Relaxed structures from a DFT study of an N vacancy near the interface of Si3N4 on Si(111)

They can include metastable forms and reference structures, such as a clean host or a free molecule. Learned potentials proposed many of the starting structures, and made any amorphous part.

A periodic cell (H25N82Si172, charge -1), relaxed in r2SCAN:
279
Lattice="11.5491 0 0 0 13.3358 0 -0.9832 0.6514 26.3475" pbc="T T T"
Si 1.62 3.384 0.504
Si 7.431 6.509 0.454
Si 11.146 6.688 0.466
Si 3.617 6.928 0.563
Si 11.228 0.31 0.738
Si 5.277 3.602 0.706
Si 1.784 10.187 0.656
Si 5.682 10.208 0.71
Si 3.498 0.184 0.763
Si 9.313 10.239 0.919
Si 9.341 3.389 1.008
Si 7.487 0.182 1.146
Si 1.644 5.689 1.179
Si 11.309 9.006 1.254
Si 7.468 8.852 1.38
Si 5.442 5.764 1.528
Si 3.679 9.101 1.456
Si 1.576 12.399 1.495
Si 5.462 12.403 1.549
Si 3.488 2.378 1.575
Si 7.255 2.475 1.608
Si 9.323 5.67 1.596
Si 11.321 2.412 1.724
Si 9.429 12.42 1.804
Si 1.653 5.693 3.663
Si 11.3 9.02 3.706
Si 7.427 8.975 3.78
Si 3.615 9.054 3.814
Si 3.54 2.385 3.916
Si 7.367 2.418 3.946
Si 5.494 5.747 3.89
Si 9.337 5.714 3.932
Si 1.613 12.396 3.867
Si 5.465 12.405 3.888
Si 11.288 2.382 4.03
Si 9.404 12.39 4.083
Si 1.661 7.911 4.523
Si 3.543 4.617 4.63
Si 9.377 7.952 4.617
Si 7.4 11.237 4.59
Si 3.549 11.269 4.615
Si 5.464 1.282 4.71
Si 7.399 4.625 4.715
Si 11.299 4.63 4.656
Si 5.501 7.953 4.678
Si 11.31 11.21 4.687
Si 1.65 1.256 4.752
Si 9.311 1.305 4.754
Si 1.64 7.912 6.91
Si 3.551 4.597 7.014
Si 11.261 4.606 7.022
Si 5.477 7.947 7.031
Si 9.346 7.938 6.98
Si 3.557 11.27 6.959
Si 7.381 11.26 6.957
Si 11.282 11.27 7.027
Si 1.646 1.269 7.096
Si 5.481 1.278 7.054
Si 9.306 1.282 7.102
Si 7.413 4.614 7.058
Si 1.651 10.14 7.723
Si 9.319 10.169 7.713
Si 5.494 3.503 7.85
Si -0.276 6.822 7.766
Si 3.539 6.813 7.771
Si 7.405 6.84 7.793
Si 5.464 10.178 7.797
Si 3.577 13.465 7.804
Si 7.374 13.463 7.842
Si 1.619 3.508 7.856
Si 9.327 3.499 7.88
Si 11.252 13.511 7.852
Si 1.64 10.177 10.049
Si 9.31 10.171 10.037
Si -0.298 6.802 10.118
Si 3.536 6.783 10.124
Si 7.377 6.819 10.138
Si 3.589 13.459 10.137
Si 1.598 3.514 10.235
Si 5.526 3.501 10.227
Si 5.45 10.177 10.161
Si -0.298 13.549 10.226
Si 7.356 13.458 10.222
Si 9.301 3.482 10.26
Si -0.299 9.062 10.72
Si 3.568 2.358 10.828
Si 3.506 9.012 10.825
Si 7.4 9.056 10.834
Si 9.3 5.734 10.941
Si 1.651 12.395 10.888
Si 9.326 12.357 10.883
Si 1.614 5.747 11.029
Si 5.455 5.739 11.015
Si 7.4 2.308 11.124
Si -0.324 2.44 11.138
Si 5.433 12.351 11.107
Si -0.351 9.047 13.008
Si 3.575 2.356 13.125
Si 3.417 9.027 13.139
Si 7.343 9.077 13.153
Si 9.34 12.337 13.21
Si 1.63 12.455 13.23
Si 9.164 5.738 13.277
Si 5.5 5.724 13.396
Si 1.651 5.775 13.437
Si 5.359 12.318 13.55
Si 7.416 2.296 13.55
Si -0.332 2.577 13.583
Si 9.282 8.011 13.897
Si -0.239 11.23 13.878
Si 5.378 8.062 13.963
Si 7.404 11.242 14.016
Si 1.649 1.385 14.055
Si 3.588 4.504 14.053
Si 1.467 8.042 14.074
Si 3.351 11.107 14.159
Si 9.503 1.068 14.278
Si 5.319 1.222 14.31
Si 7.357 4.57 14.297
Si -0.405 5.043 14.277
H 7.581 11.035 15.489
N 9.614 8.254 15.606
N 5.339 8.635 15.606
N 0.139 11.212 15.616
N 3.643 3.937 15.676
N 2.009 1.517 15.754
H 7.163 2.215 15.761
N 0.984 8.421 15.8
N 2.985 10.434 15.807
N 9.86 13.592 15.845
N 10.9 5.871 15.907
H 9.307 9.152 15.971
N 4.845 1.287 16.06
H 6.077 8.251 16.194
Si 3.416 2.308 16.301
Si -0.496 7.626 16.324
Si 1.312 10.091 16.312
H 1.58 0.868 16.419
H -0.328 3.184 16.619
Si 4.301 9.563 16.611
Si -0.574 12.401 16.638
N 7.268 2.312 16.77
N 10.257 3.366 16.872
Si 9.649 5.001 16.879
Si 7.316 4.053 17.195
Si 4.199 4.461 17.248
Si 8.794 13.375 17.192
N 7.076 13.045 17.257
Si 6.027 1.229 17.355
N 5.81 4.714 17.476
H 3.267 7.625 17.522
H 2.143 5.429 17.608
H 8.248 7.473 17.614
N 5.237 10.582 17.637
N 9.686 11.901 17.648
H 3.533 12.458 17.562
N 0.665 13.062 17.708
N 3.672 8.517 17.803
N 3.383 2.946 17.876
N 3.062 5.572 18.016
N 1.003 10.402 18.017
Si 6.633 11.518 18.002
N 10.823 8.183 18.059
H 0.304 0.544 18.195
Si 9.693 2.685 18.324
N 9.439 1.01 18.451
N 9.908 5.734 18.453
Si 9.374 7.319 18.54
N 7.863 10.35 18.511
N 3.235 12.169 18.489
N 8.218 3.54 18.703
Si 1.569 11.941 18.687
H 10.832 5.611 18.858
N 5.194 1.462 19.01
Si 0.096 9.349 19.038
Si 4.475 11.165 19.144
Si 9.259 11.207 19.119
H 0.214 3.468 19.191
Si 4.463 8.386 19.302
Si 3.826 2.584 19.442
N 6.154 8.107 19.373
H 7.378 1.066 19.548
N -0.529 2.837 19.461
N 5.907 12.074 19.451
Si 3.132 5.587 19.734
Si 7.364 9.255 19.674
H 1.703 1.704 19.89
Si 8.732 0.648 19.952
N 8.5 7.793 20.048
N 10.362 10.167 20.01
Si 5.626 13.592 20.149
Si 7.837 4.155 20.198
N 3.737 7.136 20.165
N 4.114 4.178 20.276
N 6.665 5.409 20.317
N 4.154 9.831 20.251
N 8.61 12.311 20.305
N 1.198 9.006 20.353
N 1.522 11.976 20.424
N 2.484 2.006 20.468
N 1.548 6.102 20.516
Si 6.855 7.014 20.483
Si 2.218 7.691 20.824
H 9.067 7.922 20.897
Si 10.414 3.129 21.015
N 9.313 4.468 20.99
N 9.214 1.78 21.182
Si 5.549 4.411 21.237
N 7.208 9.943 21.212
N 4.399 12.972 21.243
N 6.797 3.225 21.259
Si 1.377 10.503 21.363
N 6.613 0.633 21.564
Si 2.792 12.527 21.591
Si 7.751 11.556 21.708
N 0.381 3.904 21.808
Si 10.229 10.12 21.783
Si 0.694 5.572 21.901
Si 7.646 1.946 21.979
Si 3.786 9.664 22.02
Si 2.082 1.987 22.184
N 6.538 7.362 22.152
N 2.762 10.955 22.322
N 2.743 8.276 22.37
Si 9.455 5.029 22.548
N -0.813 6.205 22.526
Si 6.609 8.984 22.545
N 0.166 10.454 22.516
N 9.129 11.176 22.603
Si 5.507 13.141 22.558
N 2.44 13.695 22.736
N 9.627 8.704 22.756
N 5.206 4.997 22.876
N 6.54 11.893 23.011
H 2.644 5.513 23.091
N 5.086 9.558 23.065
N 0.61 1.914 23.193
N 3.339 2.71 23.24
N 8.075 5.517 23.327
N 1.719 5.901 23.277
Si 6.475 6.12 23.393
Si 0.13 3.523 23.51
N 9.987 3.634 23.457
Si 10.503 7.48 23.648
N 7.836 1.903 23.68
Si 1.995 7.563 23.769
Si 8.916 9.927 23.789
Si 3.307 1.084 24.005
Si 4.404 3.862 23.999
N 4.974 13.921 23.992
N 0.443 8.22 24.132
N 7.298 9.538 24.082
Si 5.952 10.661 24.072
Si 0.209 9.959 24.173
Si 6.368 1.533 24.555
Si 9.141 2.674 24.602
Si 0.602 1.695 24.898
N 5.616 2.993 24.868
N 10.187 10.178 24.901
Si 8.365 5.706 25.01
H 3.928 7.975 24.972
H 2.046 11.205 24.976
N 9.695 6.88 25.128
N 0.67 3.474 25.178
H 6.301 3.668 25.207
N 6.741 6.455 25.157
N 2.978 7.674 25.17
H 4.948 12.263 25.216
H 3.334 5.544 25.322
N 1.145 10.847 25.267
H 10.145 11.107 25.302
N 2.18 0.976 25.37
N 10.364 1.466 25.36
N 3.874 4.69 25.392
N 5.057 11.259 25.374
N 8.536 4.038 25.607
H 7.663 13.319 25.6
H 8.138 11.286 25.831
N 7.06 0.754 25.86

A periodic cell (H25N82Si172, net moment 1 μB), relaxed in r2SCAN:
279
Lattice="11.5491 0 0 0 13.3358 0 -0.9832 0.6514 26.3475" pbc="T T T"
Si 1.606 3.398 0.483
Si 7.42 6.517 0.455
Si 11.132 6.684 0.463
Si 3.608 6.923 0.563
Si 11.225 0.318 0.731
Si 5.268 3.601 0.711
Si 1.789 10.182 0.652
Si 5.687 10.213 0.714
Si 3.488 0.196 0.778
Si 9.323 10.243 0.925
Si 9.335 3.391 1.011
Si 7.497 0.191 1.149
Si 1.637 5.693 1.18
Si 11.319 9.001 1.26
Si 7.476 8.863 1.391
Si 5.439 5.766 1.528
Si 3.689 9.1 1.451
Si 1.575 12.396 1.492
Si 5.469 12.414 1.545
Si 3.476 2.391 1.579
Si 7.254 2.48 1.617
Si 9.316 5.672 1.597
Si 11.323 2.419 1.718
Si 9.438 12.424 1.805
Si 1.683 5.697 3.668
Si 11.34 9.018 3.72
Si 7.465 8.992 3.796
Si 3.654 9.059 3.812
Si 3.568 2.398 3.922
Si 9.364 5.722 3.934
Si 5.525 5.756 3.891
Si 1.645 12.4 3.865
Si 5.501 12.42 3.889
Si 7.396 2.427 3.952
Si 11.319 2.389 4.028
Si 9.442 12.398 4.085
Si 1.712 7.911 4.536
Si 3.581 4.629 4.64
Si 9.414 7.957 4.627
Si 3.589 11.277 4.612
Si 7.437 11.259 4.61
Si 1.683 1.261 4.749
Si 5.497 1.296 4.721
Si 7.43 4.634 4.72
Si 11.331 4.637 4.657
Si 5.542 7.963 4.679
Si 11.348 11.213 4.689
Si 9.344 1.312 4.754
Si 1.727 7.911 6.933
Si -0.23 4.616 7.024
Si 3.619 4.609 7.03
Si 9.405 7.945 6.992
Si 5.548 7.962 7.032
Si -0.207 11.272 7.027
Si 3.621 11.28 6.958
Si 7.439 11.29 6.987
Si 1.704 1.275 7.094
Si 5.537 1.298 7.072
Si 9.361 1.292 7.102
Si 7.467 4.625 7.063
Si 1.719 10.145 7.718
Si 9.378 10.179 7.719
Si -0.204 6.834 7.761
Si 3.642 6.816 7.813
Si 7.464 6.846 7.807
Si 5.528 10.191 7.807
Si -0.239 13.515 7.841
Si 3.636 13.473 7.806
Si 1.683 3.517 7.85
Si 5.561 3.522 7.882
Si 9.383 3.507 7.872
Si 7.431 13.503 7.886
Si 1.728 10.175 10.04
Si 9.384 10.178 10.041
Si -0.19 6.819 10.108
Si 3.668 13.464 10.139
Si 1.689 3.522 10.225
Si 9.38 3.494 10.249
Si 3.692 6.786 10.186
Si 7.461 6.827 10.158
Si 5.539 10.192 10.172
Si -0.223 13.55 10.21
Si 5.615 3.521 10.277
Si 7.435 13.505 10.288
Si -0.214 9.078 10.716
Si 3.653 2.361 10.837
Si 3.602 9.027 10.841
Si 9.403 5.748 10.894
Si 7.484 9.062 10.855
Si 1.726 12.391 10.868
Si 9.404 12.368 10.883
Si 1.737 5.763 10.994
Si -0.243 2.445 11.101
Si 5.512 12.365 11.124
Si 7.492 2.373 11.216
Si 5.611 5.725 11.169
Si -0.235 9.071 13.003
Si 3.645 2.344 13.132
Si 9.364 5.744 13.231
Si 3.537 9.05 13.153
Si 7.455 9.061 13.176
Si 9.412 12.34 13.202
Si 1.705 12.434 13.201
Si 1.858 5.82 13.371
Si -0.251 2.561 13.524
Si 5.448 12.316 13.563
Si 7.531 2.347 13.724
Si 5.692 5.716 13.651
Si 9.423 7.998 13.87
Si -0.173 11.249 13.887
Si 1.693 1.343 14.003
Si 5.483 8.082 14.025
Si 7.494 11.232 14.032
Si 3.697 4.471 14.095
Si 1.589 8.074 14.066
Si -0.16 5.044 14.167
Si 3.428 11.129 14.175
Si 9.564 1.063 14.287
Si 5.341 1.208 14.359
Si 7.735 4.644 14.655
H 7.688 11.046 15.504
N 9.758 8.178 15.594
N 5.427 8.742 15.63
N 0.159 11.23 15.632
N 1.928 1.422 15.722
N 3.491 3.849 15.688
H 7.061 2.1 15.848
N -0.372 5.879 15.808
N 1.106 8.452 15.793
N 3.024 10.484 15.821
H 9.481 9.097 15.93
N 9.86 13.594 15.859
N 4.74 1.193 16.079
H 6.207 8.457 16.221
H 1.532 0.717 16.347
Si 3.305 2.211 16.311
H 10.859 3.054 16.292
Si 9.683 5.1 16.307
Si -0.32 7.597 16.303
Si 1.355 10.126 16.325
Si 4.315 9.583 16.629
N 10.024 3.445 16.714
Si -0.576 12.406 16.663
N 7.071 2.225 16.859
Si 8.76 13.363 17.189
Si 6.918 3.902 17.253
Si 3.906 4.386 17.279
N 7.033 13.003 17.267
Si 5.885 1.101 17.398
H 3.193 7.651 17.492
H 8.235 8.313 17.516
N 5.507 4.655 17.574
H 3.504 12.402 17.579
H 1.871 5.422 17.696
N 9.203 5.934 17.724
N 5.223 10.568 17.694
N 9.677 11.932 17.677
N 0.657 13.054 17.737
N 3.657 8.509 17.78
N 3.203 2.848 17.893
N 2.824 5.514 18.035
N -0.664 8.082 18.038
N 0.986 10.396 18.026
Si 6.607 11.509 18.053
H 0.364 0.589 18.174
Si 9.546 2.791 18.207
Si 9.225 7.527 18.232
N 9.335 1.106 18.397
H 8.788 5.268 18.375
N 3.214 12.146 18.518
N 8.084 3.711 18.614
N 7.846 10.398 18.555
Si 1.548 11.933 18.724
N 5.087 1.419 19.031
H -0.015 3.738 19.031
Si 0.088 9.311 19.033
Si 9.249 11.23 19.146
Si 4.449 11.146 19.187
N -0.669 3.014 19.308
Si 4.427 8.369 19.292
N 6.123 8.119 19.354
H 7.305 1.075 19.539
Si 3.71 2.535 19.457
N 5.874 12.072 19.495
Si 3.027 5.568 19.739
Si 7.354 9.248 19.666
Si 8.679 0.696 19.918
H 1.552 1.86 19.928
N 8.467 7.724 19.908
N 10.336 10.137 19.994
N 3.692 7.107 20.128
Si 7.711 4.184 20.198
Si 5.563 13.582 20.189
N 4.005 4.147 20.272
N 6.531 5.416 20.291
N 4.121 9.8 20.268
N 8.61 12.357 20.312
N 1.181 8.992 20.354
N 2.391 1.945 20.498
N 1.496 6.112 20.532
Si 6.814 7.009 20.451
N 1.499 11.96 20.456
H 9.129 7.775 20.686
Si 2.194 7.678 20.829
Si 10.339 3.219 20.905
N 9.212 4.55 20.924
N 9.155 1.861 21.114
N 6.712 3.231 21.238
Si 5.439 4.415 21.229
N 7.217 9.93 21.206
N 4.361 12.963 21.289
Si 1.356 10.477 21.373
N 6.569 0.653 21.572
Si 2.76 12.499 21.636
N 0.264 3.919 21.741
Si 7.745 11.556 21.707
Si 10.203 10.085 21.779
Si 0.618 5.575 21.883
Si 7.598 1.972 21.967
Si 3.766 9.63 22.039
N 6.534 7.356 22.128
Si 2.063 1.929 22.215
N 2.738 10.917 22.343
N 2.729 8.234 22.378
Si 9.395 5.039 22.523
N 10.672 6.215 22.507
Si 6.615 8.975 22.54
N 0.142 10.421 22.514
N 9.124 11.171 22.593
Si 5.492 13.139 22.585
N 9.595 8.699 22.762
N 2.413 13.656 22.794
N 5.145 5.003 22.871
N 6.532 11.887 23.005
H 2.561 5.451 23.088
N 5.085 9.542 23.061
N 0.592 1.933 23.181
N 3.331 2.681 23.239
N 8.021 5.497 23.326
N 1.645 5.862 23.272
N 9.931 3.647 23.431
Si 6.432 6.12 23.384
Si 0.073 3.533 23.466
Si 10.464 7.474 23.649
N 7.812 1.913 23.66
Si 1.957 7.523 23.771
Si 8.906 9.933 23.793
Si 3.298 1.072 24.04
Si 4.373 3.853 24.004
N 4.966 13.91 24.026
N 0.413 8.198 24.131
N 7.291 9.534 24.081
Si 5.944 10.649 24.07
Si 0.194 9.94 24.175
Si 6.359 1.541 24.561
Si 9.113 2.684 24.596
Si 0.583 1.728 24.896
N 5.602 3.001 24.863
N 10.177 10.178 24.905
Si 8.329 5.703 25.005
H 3.901 7.929 24.952
H 2.051 11.161 24.966
N 0.626 3.501 25.149
N 9.664 6.872 25.127
H 6.282 3.679 25.205
N 6.708 6.461 25.151
N 2.951 7.636 25.164
H 4.952 12.257 25.217
H 3.312 5.537 25.328
N 1.144 10.822 25.262
H 10.145 11.109 25.304
N 2.158 1.009 25.389
N 10.347 1.479 25.351
N 3.845 4.678 25.397
N 5.055 11.252 25.373
N 8.511 4.04 25.609
H 7.686 13.352 25.599
H 8.145 11.288 25.837
N 7.085 0.788 25.863

A periodic cell (H25N82Si172, net moment 1 μB), relaxed in r2SCAN:
279
Lattice="11.5491 0 0 0 13.3358 0 -0.9832 0.6514 26.3475" pbc="T T T"
Si 1.62 3.388 0.502
Si 7.434 6.511 0.459
Si 11.148 6.689 0.47
Si 3.62 6.93 0.567
Si 11.228 0.311 0.736
Si 5.279 3.603 0.709
Si 1.789 10.189 0.659
Si 5.685 10.212 0.714
Si 3.498 0.186 0.766
Si 9.318 10.241 0.92
Si 9.345 3.389 1.005
Si 7.49 0.183 1.148
Si 1.647 5.691 1.179
Si 11.315 9.007 1.256
Si 7.472 8.856 1.383
Si 5.445 5.765 1.529
Si 3.684 9.103 1.457
Si 1.577 12.4 1.495
Si 3.49 2.381 1.574
Si 7.26 2.477 1.606
Si 9.326 5.669 1.596
Si 5.465 12.407 1.551
Si 11.325 2.413 1.722
Si 9.433 12.421 1.803
Si 1.661 5.693 3.662
Si 11.31 9.02 3.708
Si 7.436 8.979 3.784
Si 3.624 9.055 3.814
Si 3.547 2.387 3.916
Si 7.376 2.419 3.944
Si 5.502 5.748 3.89
Si 9.344 5.715 3.932
Si 1.621 12.398 3.866
Si 5.473 12.408 3.889
Si 11.295 2.382 4.028
Si 9.413 12.391 4.082
Si 1.673 7.91 4.524
Si 3.553 4.619 4.629
Si 9.386 7.953 4.615
Si 7.408 11.243 4.594
Si 3.558 11.271 4.613
Si 1.658 1.257 4.749
Si 5.473 1.285 4.709
Si 7.407 4.626 4.713
Si 11.307 4.63 4.652
Si 5.51 7.955 4.675
Si 11.319 11.211 4.685
Si 9.318 1.305 4.751
Si 1.659 7.914 6.913
Si 3.563 4.598 7.013
Si 11.274 4.607 7.017
Si 9.358 7.94 6.977
Si 5.49 7.951 7.027
Si -0.255 11.27 7.024
Si 3.568 11.271 6.956
Si 7.391 11.265 6.964
Si 1.657 1.269 7.094
Si 5.491 1.28 7.054
Si 9.318 1.281 7.098
Si 7.424 4.614 7.055
Si 1.664 10.142 7.721
Si 9.331 10.171 7.711
Si 5.506 3.505 7.848
Si -0.261 6.824 7.755
Si 3.559 6.812 7.775
Si 7.416 6.841 7.784
Si 5.473 10.18 7.796
Si -0.285 13.51 7.847
Si 3.588 13.465 7.801
Si 7.384 13.473 7.849
Si 1.63 3.508 7.851
Si 9.339 3.498 7.868
Si 1.656 10.178 10.046
Si 9.324 10.171 10.033
Si -0.269 6.81 10.103
Si 3.556 6.787 10.133
Si 7.39 6.826 10.129
Si 3.603 13.456 10.133
Si 1.613 3.513 10.228
Si 5.535 3.5 10.228
Si 9.321 3.477 10.247
Si 5.463 10.178 10.159
Si -0.284 13.546 10.22
Si 7.372 13.459 10.234
Si -0.283 9.066 10.718
Si 3.579 2.353 10.827
Si 3.521 9.017 10.83
Si 7.415 9.06 10.833
Si 9.323 5.738 10.887
Si 1.665 12.394 10.888
Si 9.343 12.356 10.883
Si 1.633 5.745 11.022
Si 5.481 5.735 11.019
Si 7.416 2.321 11.124
Si -0.308 2.436 11.129
Si 5.445 12.35 11.109
Si -0.321 9.056 13.006
Si 3.582 2.348 13.122
Si 3.429 9.032 13.144
Si 9.268 5.784 13.218
Si 7.363 9.081 13.151
Si 9.356 12.329 13.208
Si 1.644 12.453 13.229
Si 1.684 5.782 13.425
Si 5.488 5.753 13.419
Si 5.372 12.305 13.55
Si 7.44 2.243 13.576
Si -0.32 2.568 13.571
Si 9.311 8.037 13.894
Si -0.223 11.232 13.885
Si 5.397 8.089 13.977
Si 7.42 11.241 14.025
Si 1.655 1.376 14.056
Si 3.595 4.488 14.058
Si 7.434 4.588 14.078
Si 1.484 8.041 14.083
Si 3.358 11.108 14.17
Si 9.529 1.051 14.288
Si 5.304 1.203 14.319
Si -0.354 5.023 14.263
H 7.601 11.031 15.496
N 9.629 8.239 15.608
N 5.355 8.655 15.616
N 0.142 11.203 15.623
N 3.619 3.921 15.678
N 1.99 1.507 15.759
H 7.07 2.263 15.761
N 0.995 8.408 15.807
N 2.986 10.432 15.813
N 10.898 5.853 15.878
N 9.864 13.581 15.851
H 9.317 9.131 15.983
N 4.821 1.26 16.061
H 6.101 8.286 16.204
Si 3.398 2.291 16.306
Si -0.483 7.61 16.33
Si 1.315 10.083 16.323
H 1.568 0.847 16.418
H -0.372 3.192 16.592
Si 4.302 9.566 16.622
Si -0.57 12.389 16.65
N 7.208 2.313 16.769
Si 9.597 4.991 16.777
N 10.212 3.366 16.852
Si 8.793 13.356 17.195
Si 7.237 3.997 17.285
Si 4.148 4.452 17.253
N 7.071 13.037 17.256
Si 5.999 1.197 17.361
N 5.765 4.725 17.451
H 3.255 7.626 17.525
H 2.099 5.432 17.631
H 8.206 7.644 17.588
N 5.232 10.582 17.649
H 3.527 12.445 17.564
N 9.686 11.895 17.658
N 0.664 13.055 17.716
N 3.668 8.514 17.805
N 3.368 2.935 17.878
N 3.026 5.566 18.023
N 0.999 10.394 18.023
Si 6.628 11.514 18.012
N 10.827 8.162 18.065
H 0.301 0.538 18.201
Si 9.676 2.686 18.315
N 9.722 5.76 18.339
N 9.419 1.016 18.443
Si 9.32 7.373 18.496
N 7.86 10.355 18.521
N 3.232 12.167 18.495
N 8.192 3.54 18.71
Si 1.567 11.933 18.698
H 10.521 5.474 18.895
N 5.18 1.454 19.01
Si 0.094 9.339 19.047
Si 9.257 11.207 19.133
H 0.225 3.447 19.168
Si 4.471 11.166 19.158
Si 4.455 8.387 19.308
Si 3.813 2.581 19.449
N -0.557 2.868 19.446
N 6.146 8.115 19.378
H 7.366 1.064 19.547
N 5.904 12.077 19.456
Si 3.116 5.587 19.741
Si 7.354 9.263 19.684
H 1.746 1.584 19.913
Si 8.72 0.654 19.954
N 8.49 7.798 20.041
N 10.358 10.16 20.014
Si 7.83 4.175 20.215
N 3.733 7.133 20.164
Si 5.615 13.591 20.158
N 4.106 4.175 20.274
N 6.647 5.417 20.308
N 4.148 9.83 20.259
N 8.61 12.317 20.313
N 1.196 9.002 20.359
N 1.521 11.973 20.433
N 2.481 2.006 20.475
N 1.545 6.103 20.525
Si 6.846 7.021 20.487
Si 2.218 7.69 20.833
H 9.072 7.917 20.879
Si 10.411 3.145 21.016
N 9.318 4.5 20.973
N 9.201 1.8 21.169
Si 5.538 4.418 21.241
N 7.205 9.947 21.221
N 6.797 3.24 21.265
N 4.395 12.96 21.25
Si 1.375 10.498 21.372
N 6.598 0.649 21.565
Si 2.79 12.52 21.607
Si 7.755 11.555 21.72
N 0.376 3.907 21.802
Si 10.228 10.112 21.791
Si 0.693 5.573 21.908
Si 7.638 1.954 21.982
Si 3.785 9.662 22.031
Si 2.082 1.986 22.192
N 6.536 7.365 22.155
N 2.757 10.949 22.333
N 2.745 8.272 22.376
Si 9.453 5.038 22.547
N -0.812 6.207 22.533
N 0.165 10.448 22.521
Si 6.61 8.986 22.554
N 9.133 11.173 22.609
Si 5.505 13.143 22.564
N 2.438 13.695 22.742
N 9.625 8.702 22.762
N 5.199 5.002 22.878
N 6.546 11.901 23.016
H 2.644 5.511 23.097
N 5.088 9.564 23.071
N 0.609 1.916 23.192
N 3.339 2.711 23.241
N 8.072 5.519 23.327
N 1.719 5.898 23.283
N 9.978 3.626 23.436
Si 6.472 6.123 23.399
Si 0.124 3.524 23.506
N 7.833 1.901 23.679
Si 10.504 7.481 23.656
Si 1.996 7.56 23.777
Si 8.918 9.926 23.798
Si 3.306 1.085 24.011
Si 4.401 3.863 24.002
N 4.971 13.922 23.997
N 0.445 8.219 24.138
N 7.299 9.541 24.089
Si 5.956 10.667 24.078
Si 0.212 9.958 24.18
Si 6.367 1.534 24.559
Si 9.139 2.673 24.598
Si 0.599 1.699 24.899
N 5.617 2.996 24.866
N 10.19 10.178 24.908
Si 8.365 5.708 25.011
H 3.931 7.975 24.975
H 2.051 11.202 24.979
N 9.695 6.88 25.132
N 0.66 3.48 25.174
H 6.301 3.671 25.206
N 6.741 6.457 25.16
N 2.982 7.673 25.174
H 4.949 12.268 25.222
H 3.335 5.546 25.327
N 1.149 10.848 25.27
H 10.149 11.11 25.304
N 2.177 0.983 25.373
N 10.362 1.467 25.357
N 3.874 4.691 25.395
N 5.06 11.265 25.379
N 8.543 4.039 25.603
H 7.665 13.321 25.6
H 8.142 11.287 25.832
N 7.063 0.756 25.861
